crystal	space group	case	functional	result
AlB2-type YB2	P6/mmm	-	DFT-PBEsol	density of states N(E) averaged over approximately EF ± 0.2 eV 0.326 states/eV per atom; Fermi-surface average of vF 6.103 10⁵ m/s
Zr2Ir	I4/mcm	(101) surface, 4.3 Å film	optB88-vdW	density of states N(E) averaged over approximately EF ± 0.2 eV 1.234 states/eV per atom